Calculated properties

## Cu/Ir(111) (single adatom, 1.5% biaxial tensile strain)
GGA-PBEsol results
remark: not checked against measurements
hopping diffusion barrier in the easiest direction: 0.164 eV

## surface decomposition of AlBr2I* to AlBr2* + I* on the Al termination of Al3Ti(110)
harmonic transition-state theory on optB88-vdW//rev-vdW-DF2 results
remark: the same calculation in rev-vdW-DF2 missed its lab check on barriers; no saddle was found on the path
log10 of the forward rate constant in s⁻¹ (200 °C): 12.6
log10 of the forward rate constant in s⁻¹ (300 °C): 12.8
log10 of the forward rate constant in s⁻¹ (400 °C): 12.9
log10 of the backward rate constant in s⁻¹ (300 °C, per site at unit coverages): 12.6
log10 of the reaction probability per collision from the gas (300 °C): 0.0

## Tl (P63/mmc), r2SCAN structure
r2SCAN + spin-orbit coupling + Boltzmann transport with a constant mean free path results
remark: the same calculation in r2SCAN missed its lab check
apparent carrier density from the size of the mean Hall coefficient at 295 K: 16.2 ×10²² cm⁻³
Hall mobility at 295 K per nm of mean free path: 0.297 cm²/(V s)

## cyclo[C(CHCH3)CHCHCHCH] on Ru/Si-terminated RuSi(110) in the CsCl structure type
r2SCAN+rVV10//rev-vdW-DF2 results
remark: the same calculation in rev-vdW-DF2 missed its lab check
adsorption energy (negative if bound): -1.85 eV
formation energy (against CH4(g) and H2(g)): 7.50 eV

## gaseous HfMe(OMe), name: methoxo(methyl)hafnium
ωB97M-V//ωB97X-D3(BJ) results
ground-state spin multiplicity: 1

## Cl-covered Si0.75Ge0.25(001)-2×1, strained to the lattice of Si (−1.0%), reaction SiH4(g) + Cl* → H* + SiH3Cl(g) (exchange with a surface group; the two bonds swap partners) at a surface Si atom, 2.36 nm² cell
RPBE//r2SCAN+rVV10 results
remark: not checked against measurements; one random arrangement of the alloy
adsorption energy before reaction (negative if bound): 0.08 eV
reaction energy (from the separated reactants to the separated products): -0.19 eV
reaction energy (from the separated reactants to the adsorbed products, before desorption): 0.83 eV

## low-density a-InGaZnO4 (ρ = 4.75 g/cm³), O atom (neighbours Ga at 1.87 Å (which has 4 O), In at 2.09 Å (6 O), In at 2.12 Å (5 O)), defect-free, melt-quenched sample 5
HSE06 ΔSCF on r2SCAN geometries results
remark: not checked against measurements; a learned potential made the glass
core-level O 1s binding-energy shift (relative to its element's mean in the defect-free film): -0.43 eV

## O vacancy with added N near the amorphous HfO2/amorphous InGaZn4O7 interface, within non-crystalline InGaZn4O7, 2.7 Å from interface no. 1
HSE results
remark: one site in one model; includes a wider rearrangement of the stack; this method missed its lab check
transition level above valence band of amorphous InGaZn4O7 (+3/+2): 1.47 eV

## gas-phase reaction Y(NEtMe)3 + NH3 → Y(NH2)(NEtMe)2 + HNEtMe
PBE0-D3(BJ) results
magnitude of the transition state's imaginary frequency: 1274 cm-1
N-H distance in the transition state (breaking bond): 1.288 Å
Y-N distance in the transition state (breaking bond): 2.340 Å
N-H distance in the transition state (forming bond): 1.355 Å
Y-N distance in the transition state (forming bond): 2.370 Å

## pristine CoSi2(111) terminated by a complete Si–Co–Si triple layer, N atom (in N2; bonded to N) of reacted N2O (split into N2 (on Co) and O (on Si)), coverage 0.91 × 10¹⁴ cm⁻²
r2SCAN+rVV10 results
remark: other products may be lower
bond length N-N: 1.11 Å
height above the adsorbate-free surface's top heavy atom: 3.6 Å

## dissociation of GaH(OH)⁺ into GaH⁺ and OH in the gas phase
ωB97M-V//ωB97X-D3(BJ) results
remark: not checked against measurements
dissociation energy at 0 K: 4.05 eV

## a shorted capacitor of polar (Pca21) Hf0.5Zr0.5O2 (001) between RhAl(110) electrodes, 8 cation planes thick, ordered alloy, CsCl-type RhAl strained to fit the film, abrupt single-domain model, polarization counted from cubic fluorite
PBEsol on r2SCAN+rVV10 geometries results
remark: the same calculation in r2SCAN+rVV10 missed its lab check; includes any change in the interface's bonding
change in the electron barrier on polarization switching (pointing away from the electrode minus toward it): -0.37 eV

## Si4O5N2 on Si(001), Si atom (bonded to 2 N at 1.63 to 1.76 Å and 2 O at 1.67 to 1.68 Å; 1.6 Å from the defect's centre; 2.8 Å into the amorphous Si4O5N2 from the interface) at an N dangling bond (backed by two Si) (charge -1; 3.8 Å into the amorphous Si4O5N2 from the interface) in a stack
HSE06 ΔSCF results
remark: atoms' shifts narrowly missed their lab check; one small model of the interface; the frozen core made Si's shifts 12% too large in test molecules; includes this model's interface dipole
core-level Si 2p binding-energy shift (relative to the mean line inside the Si without the defect): 1.32 eV

## Mo at the Σ11 (113)[1-10] STGB in fcc Cu, substitutional at Cu site, 4.72 solute atoms/nm²
r²SCAN results
remark: the functionals differ on the solute's moment
magnetic moment of the Mo solute: 0.52 μB

## 1L-MoS2 after adsorption of 8.6 Cl/nm², reaction Cl(g) → Cl(surface), 1.40 nm^2 surface supercell
rev-vdW-DF2//r2SCAN+rVV10 results
remark: not checked against measurements; a rebuilt layer, which a real surface needn't reach
mean reaction energy (from zero up to this coverage): -1.33 eV

## Ru_5/β-Si3N4(0001) (bare surface), unreacted adsorbed state
GGA-PBEsol results
remark: the same calculation in r2SCAN+rVV10 missed its lab check; the surface is metastable, as it has a lower form
energy of the heaped or upright form less the flat-lying form: 1.01 eV

## Al(001)/P4mm-BaTiO3(001)/Al(001) junction in short circuit, 16 cation planes thick, ending in TiO2 below and BaO above, fcc Al strained to fit the film, abrupt single-domain model, polarized away from the top interface
LDA on r2SCAN+rVV10 geometries results
remark: not checked against measurements; an electrode reconstructed; carriers spilled into the film in r2SCAN+rVV10, so barriers and fields reflect a pinned band edge, not the interface
out-of-plane electric field in the film (negative if it opposes the polarization): 1.0 MV/cm

## ZnS (F-43m), extrinsic stacking fault on (111), periodic images 50 Å apart
HSE06 on r2SCAN geometries results
computed band gap without the fault: 3.376 eV

## an isolated pair of neutral Rh and Xe atoms, lowest electronic state found, relative to the separate atoms
scalar-relativistic LDA results
remark: not checked against measurements
interaction energy (0.35 Å apart): 9025.9 eV
interaction energy (0.4 Å apart): 6243.7 eV
interaction energy (0.45 Å apart): 4517.7 eV
interaction energy (0.5 Å apart): 3354.7 eV
interaction energy (0.6 Å apart): 1904.0 eV
interaction energy (0.7 Å apart): 1099.1 eV

## NaCl-type ZrP, (111) single crystal, in-plane transport perpendicular to [10-1], fully diffuse surface scattering (p = 0)
r2SCAN + a Boltzmann size-effect model results
remark: not checked against measurements; its bulk resistivity comes from a calculation that missed its lab check
thin-film resistivity at 295 K (5 nm thick): 39.2 μΩ cm
thin-film resistivity at 295 K (10 nm thick): 33.0 μΩ cm
thin-film resistivity at 295 K (20 nm thick): 30.2 μΩ cm

## ordered Hf0.5Zr0.5O2 (P2_1), magnesium-for-zirconium substitution (MgZr), atomically ordered alloy
DD-RSH-CAM results
transition level above valence band (0/-2): 2.09 eV
transition level below conduction band (0/-2): 4.65 eV

## B2 TiOs (Pm-3m), r2SCAN structure
LAK + Boltzmann transport with a constant mean free path results
remark: the same calculation in r2SCAN missed its lab check
apparent carrier density from the size of the mean Hall coefficient at 295 K: 1.33 ×10²² cm⁻³
Hall mobility at 295 K per nm of mean free path: 1.75 cm²/(V s)

## the gas-phase dissociative ionization e⁻ + Mo(NtBu)Cl → Mo(NtBu) + Cl⁺ + 2 e⁻
PBE0-D3(BJ)//ωB97X-D3(BJ) results
remark: not checked against measurements; a ground state's spin is unsure
thermochemical threshold energy at 0 K: 18.24 eV

## gaseous Sr(O2CH)2, name: bis(formato)strontium
ωB97M-V without VV10//ωB97X-D3(BJ) results
remark: not checked against measurements
mean static electronic polarizability: 8.86 Å³

## hydroxylated monoclinic ZrO2(-111), with 4.5 bridging OH per nm², reaction O-H* + Hf(NMe2)4 → O-Hf(NMe2)3* + HNMe2 (Hf(NMe2)4 = tetrakis(dimethylamido)hafnium) at a full inhibitor layer of trimethoxy(propyl)silane (bound by Si(nPr)(OMe)3 + H* → SiC5H13O2* + CH4O; 2.3 per nm²), less one molecule per cell,, 1.33 nm² cell, gas at 10 Pa
transition-state theory on optB88-vdW//r2SCAN+rVV10 results
remark: not checked against measurements; with estimated vibrations
Arrhenius activation energy of the reaction from the adsorbed state (250 °C): 0.27 eV
log10 of the rate constant of the reaction from the adsorbed state in s⁻¹ (250 °C): 10.5
log10 of the reverse rate constant in s⁻¹ (250 °C): 6.3
log10 of the reaction probability per collision (250 °C): 0.0

## atomic O adsorbed on Al/Ni-terminated NiAl(110) precovered with 8.5 CO per nm², 0.94 nm² cell
rev-vdW-DF2 results
remark: the surface itself rearranges
net Bader charge on the adsorbate: -1.58 e
work function change on adsorption: 0.03 eV
highest harmonic wavenumber of the adsorbate: 559 cm-1

## monoclinic HfO2 (P21/c), interstitial Ta, net spin 1 μB at charge 0 and 0 μB at charge -1
DD-r2SCAN results
remark: the host also self-traps holes; such values missed their lab check
vertical emission energy if radiative (hole capture at charge -1): 4.96 eV
vertical photoionization energy (hole release from charge 0): 6.23 eV

## barium-doped HfO2 in the polar Pca2_1 phase, Ba on 3.12% of cation sites with compensating V_O on 1.56% of O sites, (001)-oriented film at -2% epitaxial strain, biaxial, one Hf31BaO63 special quasirandom structure, uniform switching in which polar layers become spacers and vice versa
HSE06 on r2SCAN+rVV10 geometries results
remark: not checked against measurements
switching barrier: 92.0 meV per formula unit

## bare (110) face of tungsten, (cyclopentadienyl)tris(dimethylamido)hafnium adsorbed on a full inhibitor layer of aniline (bound by aniline → C6H6N* + ½ H2; 2.0 per nm²), simulation cell cross-section 1.48 nm²
transition-state theory on rev-vdW-DF2//r2SCAN+rVV10 results
remark: not checked against measurements; its electronic state is in doubt; with estimated vibrations
Arrhenius activation energy of molecular desorption (250 °C): 0.84 eV
log10 of the rate constant of molecular desorption in s⁻¹ (150 °C): 9.1
log10 of the rate constant of molecular desorption in s⁻¹ (250 °C): 11.0
log10 of the rate constant of molecular desorption in s⁻¹ (350 °C): 12.3

## aqueous complexation reaction [In(H2O)6]³⁺ + CHN4⁻ = [In(CHN4)(H2O)5]²⁺ + H2O, ligand, in any protonation state: tetrazolate
DLPNO-CCSD(T)/CBS//B3LYP-D4 plus ωB97M-V/SMD solvation with no outer waters results
remark: the same calculation in ωB97M-V/SMD missed its lab check; the method's mean absolute error on like measurements is 9.5 log units
log10 of the binding constant at 25 °C: 9.1

## gas-phase dissociation ScCp2 → ScCp + Cp
r2SCAN-D4//ωB97X-D3(BJ) results
remark: not checked against measurements
bond dissociation energy at 0 K: 4.34 eV

## body-centered cubic Nb
RPBE results
remark: not checked against measurements
ballistic conductance per area (across the (001) plane): 1.90 ×10¹⁵ S/m²
ballistic conductance per area (across the (110) plane): 1.85 ×10¹⁵ S/m²
ballistic conductance per area (across the (111) plane): 1.85 ×10¹⁵ S/m²
ballistic conductance per area (mean over all planes): 1.87 ×10¹⁵ S/m²